Task: estimate the r2SCAN meta-GGA result for tetragonal cesium silver fluoride CsAgF₃ in I4/mcm, tetragonal (at a temperature of 300 K).
Answer: lattice thermal conductivity 1.7 W/(m K), isotopically pure lattice thermal conductivity 1.7 W/(m K), lattice thermal conductivity in 100 nm grains 1.5 W/(m K), lattice thermal diffusivity 0.78 mm²/s, isochoric heat capacity 2.15 MJ/(m³ K) and heat capacity weighted anharmonic linewidth percent of frequency 6.1

Q: What does r²SCAN+SOC give for positive charge carriers (holes) in triclinic BaGa₂P₄O₁₄ in P-1, triclinic (remark: The holes are so heavy that they may hop rather than move in bands, which the calculation assumes)?
A: The Seebeck coefficient at 600 K (doping 1e+18 per cm³) is 773 μV/K, the Seebeck coefficient at 600 K (doping 1e+19 per cm³) is 574 μV/K, the Seebeck coefficient at 600 K (doping 1e+20 per cm³) is 376 μV/K and the Seebeck coefficient at 600 K (doping 1e+21 per cm³) is 179 μV/K.

Task: estimate the r2SCAN meta-GGA result for CaMg2AsP in P3m1.
Answer: vibrational free energy (50 K) 39 meV/atom, vibrational free energy (100 K) 37 meV/atom, vibrational free energy (200 K) 23 meV/atom, vibrational free energy (298 K) -1 meV/atom, vibrational free energy (600 K) -116 meV/atom and vibrational free energy (1000 K) -328 meV/atom

Q: What does r2SCAN meta-GGA give for orthorhombic RbDyS₂O₈ in Pnna, orthorhombic?
A: The mean phonon frequency (Rb) is 76 cm-1, the mean phonon frequency (Dy) is 127 cm-1, the mean phonon frequency (S) is 689 cm-1 and the mean phonon frequency (O) is 518 cm-1.

Task: estimate the r2SCAN meta-GGA result for tetragonal AlAgSiS₄ in I-4, tetragonal.
Answer: calculated band gap 3.36 eV

Task: estimate the r2SCAN meta-GGA result for monoclinic calcium magnesium sulfide Ca₅MgS₆ in C2/m, monoclinic (at a temperature of 600 K).
Answer: lattice thermal conductivity 4.0 W/(m K), isotopically pure lattice thermal conductivity 4.0 W/(m K), lattice thermal conductivity in 100 nm grains 3.1 W/(m K), lattice thermal diffusivity 2.2 mm²/s, isochoric heat capacity 1.83 MJ/(m³ K) and heat capacity weighted anharmonic linewidth percent of frequency 4.3

Task: estimate the HSE06 hybrid DFT result for Sr2Cu3O4Cl2 in I4/mmm.
Answer: electronic permittivity 3.61, refractive index 1.90, birefringence 0.261, reflectance below the gap 0.096 and electronic polarisability 21.0 Å³ per formula unit

Task: estimate the r²SCAN+SOC result for triclinic indium selenide InSe₃ in P1, triclinic (remark: The undoped crystal's own electrons and holes change the coefficient by 10 μV/K or more up to 10¹⁹ per cm³ at 900 K, and the second set's often at heavier doping and lower temperature too. Those values, of which some even have their sign reversed, hang on the gap, and on giving electrons and holes the same relaxation time. r2SCAN usually makes a gap too narrow. HSE06 gives these bands a gap of 1.40 eV).
Answer: undoped Seebeck coefficient with scattering by density of states (600 K) -738 μV/K and undoped Seebeck coefficient with scattering by density of states (900 K) -496 μV/K

Q: What does r²SCAN+SOC give for MoAl3 in C2/m (remark: The undoped crystal's own electrons and holes change the coefficient by 10 μV/K or more up to 10²⁰ per cm³ at 300 K, up to 10²¹ at 600 K and up to 10²¹ at 900 K, and the second set's often at heavier doping and lower temperature too. Those values, of which some even have their sign reversed, hang on the overlap, and on giving electrons and holes the same relaxation time. HSE06 gives these bands a gap of 0.09 eV)?
A: The undoped Seebeck coefficient with scattering by density of states (300 K) is -77 μV/K, the undoped Seebeck coefficient with scattering by density of states (600 K) is -68 μV/K and the undoped Seebeck coefficient with scattering by density of states (900 K) is -59 μV/K.

Task: estimate the r2SCAN meta-GGA result for hexagonal tungsten nitride WN₂ in P6₄22, hexagonal.
Answer: largest Pockels coefficient 0.60 pm/V, largest n3r 16.7 pm/V and largest n3r over the permittivity along the field 0.83 pm/V

Task: estimate the r²SCAN+rVV10 result for orthorhombic intermetallic K₂AgBi in Cmcm, orthorhombic.
Answer: vibrational free energy (50 K) 14 meV/atom, vibrational free energy (100 K) 4 meV/atom, vibrational free energy (200 K) -31 meV/atom, vibrational free energy (298 K) -77 meV/atom, vibrational free energy (600 K) -265 meV/atom and vibrational free energy (1000 K) -574 meV/atom

Task: estimate the HSE06+SOC result for n-type carriers in C40 CrSi₂.
Answer: Seebeck coefficient at 900 K (doping 1e+18 per cm³) -754 μV/K, Seebeck coefficient at 900 K (doping 1e+19 per cm³) -606 μV/K, Seebeck coefficient at 900 K (doping 1e+20 per cm³) -410 μV/K and Seebeck coefficient at 900 K (doping 1e+21 per cm³) -225 μV/K